First-principles data

tetragonal SnO₂ (P42/mnm) doped with 5.7×10²⁰ cm⁻³ Se (1.04% of the O sites), dopants neutral and periodically arranged, cell fixed at undoped r2SCAN, Wyckoff site symmetry m, no SOC / DFT-r2SCAN (remark: not checked against measurements; another form is close in energy, and other methods may prefer it) / conduction band velocity normalized to the undoped band's at the level one electron per dopant would reach (corrected for the dopant array's band folding): 0.99 / fraction of spectral weight remaining in the unfolded conduction band at the one-electron-per-dopant filling level: 98 % / proportion of conduction-band wavefunction weight on Se sites at EF assuming one electron per dopant: 1.0 % / projected weight of the undoped conduction band on the atom to be replaced, at the level one electron per dopant would reach: 0.5 %
amorphous Ga-Zn-O with Ga:Zn = 1:1, O atom (bonded to 2 Ga and 1 Zn; 2.04 Å from the defect) at an O vacancy (charge +2; the missing O was bonded to 2 Ga and 2 Zn; nearest metals Ga at 1.9 Å, Zn at 2.2 Å, Zn at 2.3 Å, Ga at 3.3 Å and Zn at 3.6 Å) / LAK on r2SCAN geometries (remark: such values missed their lab check; a learned potential made the glass; includes a lasting rearrangement of the glass) / ¹⁷O quadrupolar coupling constant C_Q: 5.75 MHz
clean β-Si₃N₄(101̄0) surface, Hf atom (in C6H17HfN3; bonded to 3 N, and to 2 N of the surface) of reacted Hf(NMe2)4 (split into C6H17HfN3 (on N and Si), H (on N) and C2H6N (on Si)), areal coverage of 0.76 per square nanometer / HSE06 ΔSCF on r2SCAN+rVV10 geometries (remark: not checked against measurements; other products may be lower; less sure, as electrons probably drifted into a level that the hole pulls down; less sure for a transition metal in a compound) / Hf 4f7/2 CLS (reference: Hf bonded to 4 N in gas-phase TDMAHf): 1.93 eV
Si(100)-(2×1), with one NH2 and one H on each dimer, and every NH2 on the same side of the row, band of the Si-N stretch of NH bonded to Hf and Si (one mode per cell) at the reacting site after the step N-H* + Hf(NEtMe)4 → N-Hf(NEtMe)3* + HNEtMe, 1.2 nm² cell / r2SCAN+rVV10 (remark: the product may have lower forms) / ⟨d⟩ of the stretching bonds: 1.721 angstrom / longitudinal Cartesian force constant between the bonded atoms: 20.3 eV/Å² / weight of the assigned motion in the band: 72 %
gas-phase dissociative ionization e⁻ + Si(OMe)3(Me-amd) → Si(OMe)3⁺ + Me-amd + 2 e⁻, Me-amd: N,N'-dimethylacetamidinato / B2GP-PLYP-D3(BJ)//ωB97X-D3(BJ) (remark: not checked against measurements) / thermochemical onset at 0 K: 10.47 eV
SiO2 on the polar faces of 4H-SiC, added Cl atom (bonded to 1 Si at 2.01 Å; 5.5 Å into the amorphous SiO2 from the interface at the Si face (0001) of 4H-SiC) at a Si dangling bond (backed by three O) with added Cl (charge 0; 5.0 Å into the amorphous SiO2 from the interface at the Si face (0001) of 4H-SiC) in a stack / r2SCAN ΔSCF on HSE06 geometries (remark: atoms' shifts narrowly missed their lab check; one small model of the interface) / Cl 2p3/2 CEBE (zero at EV of 4H-SiC, scale calibrated to one measured line): 198.49 eV
β-gallium(III) oxide (space group C2/m), Oᵢ defect, spin magnetic moments of 1 and 0 μB in charge states -1 and -2, respectively, metastable in charge state -2 / HISS (remark: one charge is never the lowest (negative U); one vibration describes it poorly; such barriers missed their lab check, and real ones can be far lower) / ΔEb for electron capture, q = -1 (classical, from potential energy curves along the configuration coordinate): 0.13 eV / Marcus activation energy for electron capture by the defect in charge state -1: 0.05 eV
aqueous reaction Si(NH₂)₃-NH₂ + OH⁻ (Si–N scission, SiN_x cluster model), +1 explicit H2O, [etchant] = 1 M, associative route / ωB97M-V/C-PCM//B3LYP-D4 (remark: this method missed its lab check; with so few waters the barrier may be far off; ωB97M-V's Si-N barriers are far below those from measured etch rates) / ΔG‡ at 25 °C (maximum rise in G from the reactants or any prior minimum): 49.9 kJ/mol / log10(k_Eyring/s⁻¹) per bond at 25 °C with 1 mol/L etchant: 4.1
titanium nitride (TiN) (space group Fm3̄m), ordered alloy with tantalum at a site fraction x = 1/8 on the titanium sublattice, neutral Ti7TaN8 cell of symmetry Fm-3m, in tension along [100], other stresses relaxed / DFT-r2SCAN / stored elastic energy at 1% elongation: 1.6 meV atom⁻¹ / stored elastic energy at 2.5% elongation: 9.8 meV atom⁻¹ / stored elastic energy at 5% elongation: 35.9 meV atom⁻¹ / stored elastic energy at 7.5% elongation: 73.6 meV atom⁻¹ / stored elastic energy at 10% elongation: 118.8 meV atom⁻¹ / stored elastic energy at 12.5% elongation: 167.5 meV atom⁻¹
MnCl₂ (101̄4), reaction Mn* + 2 Cl* + HCOOH(g) → Mn vacancy + MnCl(HCOO)(g) + HCl(g) at a top Mn atom (originally bonded to 5 Cl), 1.58 nm² surface cell / HSE06-D3(BJ)//r2SCAN+rVV10 (remark: r2SCAN+rVV10 missed its lab check on which materials etch) / overall reaction energy per removed atom: 3.25 eV
amorphous In-Ga-O with In:Ga = 1:1, O atom (bonded to 3 Ga; 3.75 Å from the defect) at interstitial H (charge -1; as a hydroxyl; nearest metals Ga at 2.3 Å, In at 2.6 Å, In at 2.7 Å, Ga at 2.7 Å and Ga at 2.7 Å) / LAK on r2SCAN geometries (remark: such values missed their lab check; a learned potential made the glass; metals trap two of the electrons, and in HSE06 such forms are almost never as stable as charge +1; includes a lasting rearrangement of the glass) / ¹⁷O quadrupolar coupling constant C_Q: 4.92 MHz
Si-Si oxidation in SiH(SiH₃)F-SiH₃ (Si cluster model) by aqueous H₂O₂ + NH₃, nonconcerted oxidation, 3 additional explicit H₂O, 1 M preformed etchant complex / r2SCAN-D4/SMD//B3LYP-D4 (remark: this method missed its lab check; no saddle was found, so a constrained structure stands in for it) / Gibbs free energy difference ΔG at 25 °C of transition state 1 (Si-O formation accompanied by H transfer) with respect to the sum of the isolated reactants: 34.4 kJ/mol